Calculated properties

| Compound | Case | Theory | Remark | ¹⁷O QCC (C_Q) [MHz] |
|---|---|---|---|---|
| amorphous InGaZnO4 of low density (5.24 g/cm³) | O atom (bonded to 1 In, 1 Ga and 1 Zn; 1.95 Å from the defect) at interstitial H (charge -1; as a hydroxyl; nearest metals In at 2.4 Å, In at 2.5 Å, Zn at 2.6 Å, Zn at 2.8 Å and Ga at 3.1 Å) | LAK on r2SCAN geometries | such values missed their lab check; a learned potential made the glass; metals trap two of the electrons, and in HSE06 such forms are almost never as stable as charge +1; includes a lasting rearrangement of the glass | 4.48 |